Simulation summary

| formula | space group | case | functional | adsorption energy E_ads of CO calculated with the HSE06 hybrid functional [eV] |
|---|---|---|---|---|
| PbZnF6 | R-3 | (01-12) surface | the study of adsorption in HSE06 (starting from r²SCAN's structures) | -0.26 |
| ThOSe | P4/nmm, no. 129 | (001) face | the study of adsorption in HSE06 (starting from r²SCAN's structures) | -0.44 |
| AgCuZnCl4 | I-4, no. 82 | (001) face | the study of adsorption in HSE06 (starting from r²SCAN's structures) | -0.61 |